BeCdZnTe2Se [C2]
functional: PET-OMat-S+D3(BJ) (machine-learned potential)
bulk elastic modulus: 53 GPa

ZnMoO4 [P2/c]
functional: MACE-MPA-0 (machine-learned potential)
lowest q = 0 optical phonon frequency ν_opt (minus sign if imaginary): 78.73 1/cm

MgAuIn [No. 216], on the lattice of MgPtIn
functional: r2SCAN
DOS near EF (about ±0.2 eV): 0.361 states/eV per atom
average Fermi velocity: 11.56 10⁵ m/s

Ba2TaSnO6 [No. 123], +0.75% uniaxial strain along [110]
functional: PBEsol
DOS near EF (about ±0.2 eV): 0.101 states/eV per atom
E_strained − E_unstrained: 0.523 meV atom⁻¹
stress along the uniaxial loading direction (positive for tension): 1.548 GPa

Sc3Au2Zn [No. 123]
functional: HSE06
calculated Eg: 0.00 eV

Ga4CN2O [I-42m], on the lattice of Al4CN2O
functional: BEEF-vdW
calculated Eg: 2.04 eV

rhombohedral LaFeO3 [R-3c], -2% uniaxial strain along [0001]
functional: HSE06
total magnetic moment per atom: 1.00 μB per atom
measured: unstrained LaFeO3 (orthorhombic perovskite, Pnma): saturation moment per atom 0.0088 μB (single crystal, in a saturating field, weak ferromagnetic moment of canted antiferromagnet)

Cs2NaInBr5Cl [No. 107]
functional: r2SCAN+D3(BJ)
ε∞ (isotropic average): 3.090
long-wavelength index of refraction (isotropic average): 1.758

Nb4InC2Te [P-6m2]
functional: SevenNet-l3i5 (machine-learned potential)
formation energy from the elements: -0.45 eV atom⁻¹

CsAuCl6 [No. 148]
functional: PBEsol
remark: doubtful
static εr: 6.9

NaPdO6Br [No. 149]
functional: r2SCAN
average electron effective mass: 1.98 mₑ

RbCl2 [No. 139]
functional: PBEsol+D3(BJ)
remark: without LO-TO splitting
highest phonon wavenumber at q = 0 (without LO–TO splitting): 354 1/cm